When Ag2 Al2 Ba1 (I4/mmm, tetragonal) is calculated with DFT-r2SCAN, the density of states N(E) averaged over approximately EF ± 0.2 eV is 0.528 states/eV per atom.

We ran r2SCAN+SOC on a (101)-oriented C1 Hf2 In2 Ti4 surface (I4/mmm, tetragonal) (9.8 Å thin film) and found that its density of states N(E) averaged over approximately EF ± 0.2 eV is 1.129 states/eV per atom.

When a (010)-oriented Al1 Cu6 Zn5 surface (Cmmm, orthorhombic) (6.3 Å thin film) is calculated with DFT-PBEsol (remark: doubtful), the density of states N(E) averaged over approximately EF ± 0.2 eV is 0.508 states/eV per atom.

We ran DFT-HSE06 on C2 Ga1 Nb4 P1 (P-6m2, hexagonal) and found that its density of states N(E) averaged over approximately EF ± 0.2 eV is 0.309 states/eV per atom.

When a film, in (10-10) orientation, of Eu1 Mg2 (approximately 11 Å thick) is calculated with DFT-PBEsol (remark: doubtful), the density of states N(E) averaged over approximately EF ± 0.2 eV is 1.112 states/eV per atom.

We ran DFT-HSE06 on a (0001)-oriented Au1 Pd3 Sb8 surface (R-3, rhombohedral) (11.3 Å thin film) and found that its density of states N(E) averaged over approximately EF ± 0.2 eV is 0.352 states/eV per atom.

We ran HLE17 on a (110)-oriented Au1 Sc4 Se3 surface (P2/c, monoclinic) (9.8 Å thin film) and found that its density of states N(E) averaged over approximately EF ± 0.2 eV is 0.839 states/eV per atom.

We ran r2SCAN+SOC on the (110) surface of MoCu (P4/mmm) (9.0 Å film) and found that its density of states N(E) averaged over approximately EF ± 0.2 eV is 1.137 states/eV per atom.

We ran DFT-PBEsol on a (110)-oriented Cu1 Mo1 Zr2 surface (P4/mmm, tetragonal) (4.7 Å thin film) and found that its density of states N(E) averaged over approximately EF ± 0.2 eV is 0.843 states/eV per atom.

We ran DFT-PBEsol on a (110)-oriented Ru1 V5 W4 surface (P4/mmm, tetragonal) (8.6 Å thin film) and found that its density of states N(E) averaged over approximately EF ± 0.2 eV is 0.849 states/eV per atom.

We ran DFT (LDA) on a (10-10)-oriented Ge2 In3 Mg3 Ni1 surface (P-62m, hexagonal) (18.8 Å thin film) and found that its density of states N(E) averaged over approximately EF ± 0.2 eV is 0.328 states/eV per atom.

When a (010)-oriented Ga1 Te5 Y6 surface (C2/m, monoclinic) (12.8 Å thin film) is calculated with r2SCAN+D3(BJ)-ATM, the density of states N(E) averaged over approximately EF ± 0.2 eV is 0.595 states/eV per atom.

We ran DFT-r2SCAN on a (11-20) film of Pt2Ag (about 12 Å thick ({110} on the underlying cubic axes), with Au for the outermost Ag) and found that its density of states N(E) averaged over approximately EF ± 0.2 eV is 1.093 states/eV per atom.

When a (101)-oriented B2 Co1 Cr2 surface (P4/mbm, tetragonal) (9.1 Å thin film) is calculated with r2SCAN+rVV10, the density of states N(E) averaged over approximately EF ± 0.2 eV is 0.536 states/eV per atom, the spin polarisation near the Fermi level is 47.26 % and the highest spin moment of any atom is 3.083 μ_B.

When the (110) surface of ScHf4Zn5 (P4/mmm) (4.6 Å film) is calculated with r2SCAN+SOC, the density of states N(E) averaged over approximately EF ± 0.2 eV is 0.968 states/eV per atom.

When a (001)-oriented Al6 Au2 Pd1 surface (Immm, orthorhombic) (12.6 Å thin film) is calculated with HSEsol+SOC, the density of states N(E) averaged over approximately EF ± 0.2 eV is 0.324 states/eV per atom.